Simulation summary

r2SCAN gives ZnMn₂N (space group P2₁/m) a formation enthalpy of -0.39 eV atom⁻¹.
r2SCAN gives Ga₇Li₂ (space group Cm) a formation enthalpy of -0.23 eV atom⁻¹.
r2SCAN predicts that Zr₂Si₃ (space group Fmmm) has a formation enthalpy of -0.74 eV atom⁻¹.
r2SCAN+U predicts that GeVO2 (space group C2/m) has a formation enthalpy of -1.75 eV atom⁻¹.
r2SCAN predicts that Sm8Pd7GaSb16 (space group I-4m2) (no spin) has a formation enthalpy of -0.90 eV atom⁻¹.
r2SCAN gives Co4Zn2GaGe (space group R-3m) a formation enthalpy of -0.06 eV atom⁻¹.
r2SCAN+rVV10 predicts that BaSrZrSnO6 (space group P4/nmm) has a formation enthalpy of -3.09 eV atom⁻¹.
r2SCAN+rVV10 predicts that SiTe₂ (space group Fdd2) has a formation enthalpy of -0.06 eV atom⁻¹.
r2SCAN predicts that Zn₂CdMg₂S₅ (space group I4̄m2) has a formation enthalpy of -1.21 eV atom⁻¹.
r2SCAN+rVV10 predicts that Mn₁₅Ca₈GeSb₁₆ (space group Cm) has a formation enthalpy of -0.58 eV atom⁻¹.
r2SCANh predicts that In₂CuPSe₂ (space group I4̄m2) has a formation enthalpy of -0.54 eV atom⁻¹.
vdW-DF-cx predicts that Hf₈PTe₇Se₃₂ (space group C2/m) has a formation enthalpy of -0.64 eV atom⁻¹.
HSEsol gives Sn₈Mg₈Sb₁₅F (space group C2) a formation enthalpy of -0.29 eV atom⁻¹.
r2SCAN+rVV10 predicts that Nb₃O (space group R3̄c) has a formation enthalpy of -1.00 eV atom⁻¹.
r2SCAN gives SnTi₃N₂ (space group P6₃/mmc) a formation enthalpy of -1.40 eV atom⁻¹.
r2SCAN gives cubic spinel In₂CdO₄ a formation enthalpy of -1.70 eV atom⁻¹.
r2SCAN+rVV10 predicts that Ba₃SeO₆ (space group R3̄) has a formation enthalpy of -2.31 eV atom⁻¹.
r2SCAN predicts that Ti₄₈PS₂₄ (space group P2/m) (no spin) has a formation enthalpy of -1.19 eV atom⁻¹.
r2SCAN+U predicts that W₂GdRbO₈ (space group C2/c) has a formation enthalpy of -2.70 eV atom⁻¹.
r2SCAN gives AlV (space group Cmmm) a formation enthalpy of -0.31 eV atom⁻¹.
r2SCAN+U gives V₃O₅ (space group P1̄) a formation enthalpy of -2.52 eV atom⁻¹. Experiment gives V3O5 (P2/c) a formation enthalpy of -462 kcal/mol, or -2.5 eV/atom (298 K).
r2SCAN gives tau-Ni₂₀Ti₃B₆ a formation enthalpy of -0.43 eV atom⁻¹.
r2SCAN+rVV10 gives orthorhombic CrYO₃ a formation enthalpy of -3.28 eV atom⁻¹.
PBEsol gives Cu₄TlS₃ (space group P4/mmm) a formation enthalpy of -0.23 eV atom⁻¹.
r2SCAN+rVV10 gives Ag₂GeS₃ (space group Cmc2₁) a formation enthalpy of -0.28 eV atom⁻¹. Experiment gives it a formation enthalpy of -0.342 eV/atom (298 K, EMF).
r2SCAN predicts that In₂SbAs (space group P4̄m2) has a formation enthalpy of -0.30 eV atom⁻¹.
r2SCAN gives Sc2TaC2 (space group C2/c) a formation enthalpy of -0.72 eV atom⁻¹.
r2SCAN+rVV10 predicts that LaAuI (space group P-3m1) has a formation enthalpy of -1.22 eV atom⁻¹.
r2SCAN predicts that Y3Co8Sn4 (space group P63mc) has a formation enthalpy of -0.27 eV atom⁻¹.
r2SCAN+rVV10 predicts that Ge₂Te₃ (space group R3̄m) has a formation enthalpy of -0.01 eV atom⁻¹.
r2SCAN gives Fe₄MnHf (space group F4̄3m) a formation enthalpy of -0.13 eV atom⁻¹.
r2SCAN+rVV10 gives Pb₃SrK₈Cl₁₆ (space group C2/m) a formation enthalpy of -2.09 eV atom⁻¹.